DFT results

Calculations on the (112̄0) surface plane of FeNi (R3̄m) (8.8 Å thin film) with PW91 yield a work function of 4.34 eV.
With PBE, we obtain for the (100) surface plane of orthorhombic SnAg₃ (4.8 Å thin film) a work function of 4.25 eV.
With PBEsol, we obtain for the (101̄0) surface plane of ZrN (P6₃/mmc) (11.0 Å thin film) a work function of 4.04 eV. Measurements on ZrN (Fm-3m) find a work function of 3.9 eV.
With r2SCAN+rVV10, we obtain for a (110) film of MnPtSb (about 11 Å thick) a work function of 4.72 eV.